DFT results

Within DD-RSH-CAM, a platinum substitutional on gallium (Pt$_{Ga}$) in tetragonal AlGaSb$_2$ (space group P$\bar{4}$m2, tetragonal) (an ordered alloy) (remark: a lower state may be missing) is found to have a zero-phonon transition energy for electron capture by the q = 0 defect of 0.67 eV, a lattice relaxation energy for electron capture by the 0 charge state of 0.12 eV, a mean phonon energy E$_{ph}$ for capture of an electron by the 0 charge state of 20 meV, a Huang–Rhys factor (lower bound) for electron capture in the 0 charge state of 5.9, a classical barrier height E$_b$ for radiationless electron capture at defect charge 0 of 0.67 eV and a free-to-bound emission peak (radiative electron capture, initial q = 0) of 0.56 eV. H_i at the (10$\bar{1}$2) twin boundary in WC-type TaN (one solute atom per 0.69 nm²) was studied in RPBE (remark: not checked against measurements), where its Δ(2γ_int) per solute atom in the Rice-Wang model, solute at its most stable site on either fracture surface (negative = embrittling) equals -1.10 eV. Within HSE06-D3(BJ)//r²SCAN+rVV10, the reaction O-H* + SiMe(OMe)3 → O-SiMe(OMe)2* + MeOH (first ligand exchange) on (0001) surface of α-Al$_2$O$_3$, hydroxylated with 15.3 bridging OH per nm² (1.37 nm² cell) (remark: r2SCAN+rVV10 missed its lab check on barriers; the saddle may be that of another motion) is found to have an intrinsic activation energy (adsorbed state to transition state) of 0.94 eV, a ΔE‡ relative to separated reactants of 0.00 eV, a reverse energy barrier from the product state before desorption of 1.15 eV and an overall energy barrier including desorption (largest rise from any state to a subsequent one) of 0.94 eV. A barium substitutional on hafnium (Ba$_{Hf}$) in baddeleyite-type HfO$_2$ (charge -1, spin 1/2, about C1 symmetry, nucleus: Hf with 7 O at 2.00 to 2.75 Å, 2.75 Å from the atom with the most spin) was studied in hybrid DFT (HSE06) (remark: this charge is never the stable one; the isotropic part lacks core polarization), where its isotropic hyperfine coupling constant of ¹⁷⁷Hf equals -15.3 MHz and its axial part (A∥ − A$_{iso}$)/2 of the ¹⁷⁷Hf hyperfine tensor equals 0.33 MHz. the reaction Cu(acac)2* → Cu(acac)* + acac* on Al-terminated θ-CuAl2(001) (acac: acetylacetonate) was studied in rev-vdW-DF2 (remark: the saddle has no imaginary mode on a rigid slab; the surface itself rearranges; it probably has a faster way to split; an earlier saddle may be higher), where its ZPE correction to the forward barrier equals -0.02 eV. Within ωB97M-V/C-PCM//B3LYP-D4, the aqueous-phase Si-H cleavage reaction between HF and the Si(SiH$_3$)$_3$-H cluster representing silicon (4 further explicit waters, etchant at 1 mol/L, associative path) (remark: this method missed its lab check) is found to have a Gibbs energy of activation at 25 °C taken as the largest increase from the reactants or any preceding minimum of 103.3 kJ mol⁻¹ and a log10 of the reaction rate per bond in 1/s from the Eyring equation at 25 °C with 1 M etchant of -5.3. Within rev-vdW-DF2, Al(CH3)2Cl adsorbed on Al-terminated γ-TiAl(110) precovered with 3.7 CH3CH(CH3)O per nm² (1.37 nm² cell) (remark: this method missed its lab check on clean surfaces; an adsorbed state may be short-lived; the search may have missed a lower arrangement of the layer) is found to have an adsorbate binding energy (negative = attractive) of -0.47 eV. Within harmonic transition-state theory on rev-vdW-DF2, the reaction Ir(C2H4)2(Cp)* + O* → Ir(cyclo[CCHCHCHCH])(C2H4)2* + OH* on Ir(100) (remark: this method missed its lab check on barriers; a lower minimum lies just before the saddle; DFT didn't follow the whole path) is found to have a log10(k$_f$/s⁻¹) at 200 °C, per site at unit coverages of 11.6, a log10(k$_f$/s⁻¹) at 300 °C, per site at unit coverages of 11.7 and a log10(k$_f$/s⁻¹) at 400 °C, per site at unit coverages of 11.8. An In atom (bonded to 5 O; 3.75 Å from the defect) at interstitial H (charge -1; as H on metal; nearest metals In at 1.8 Å, In at 2.2 Å, Zn at 2.4 Å, Ga at 3.1 Å and Ga at 3.3 Å) in amorphous InGaZnO4 was studied in HSE06 on r²SCAN geometries (remark: such values missed their lab check, which had only other elements; a learned potential made the glass; usually not the lowest form at this charge; includes a lasting rearrangement of the glass), where its ¹¹⁵In quadrupolar coupling constant C_Q equals 256 MHz. Within PBEsol ΔSCF on r²SCAN+rVV10 geometries, a C atom (in CO2; bonded to 2 O, and to Si of the surface) of reacted CO2 (inserted into a surface Si-Si bond) on Si(100)-(2×1) with every dimer capped by one NH$_2$ and one H, the NH$_2$ groups aligned on one side of the row (coverage 0.85 per nm²) (remark: not checked against measurements; other products may be lower; less sure, as electrons probably drifted into a level that the hole pulls down) is found to have a C 1s core-level shift with respect to C bound to 2 O atoms in gaseous CO$_2$ of -5.89 eV. Within DFT (r2SCAN), a scandium substitutional on hafnium (Sc$_{Hf}$) in hexagonal B$_2$Hf (space group P6/mmm, hexagonal) (remark: not checked against measurements; may not be converged with the cell's size) is found to have a solution energy of Sc relative to bulk Sc and bulk Hf of -0.11 eV. Vacancy-assisted zinc migration in cubic CZr (space group Fm$\bar{3}$m, cubic) (on C's site, paired with a vacancy of C) was studied in RPBE on r²SCAN geometries (remark: the same calculation in r2SCAN missed its lab check), where its E$_a$ for diffusion at constant c$_v$ equals 2.91 eV.